compound	case	functional	remark	electron affinity (from the bulk band edge, mean of both faces) [eV]
substrate-free HfO2 film 4 cation layers thick, cut parallel to the (111) plane of the monoclinic P21/c crystal	uncovered surfaces	one-shot HSE06 on r²SCAN+rVV10 orbitals and geometries	not checked against measurements; the k-mesh can miss a band edge	2.36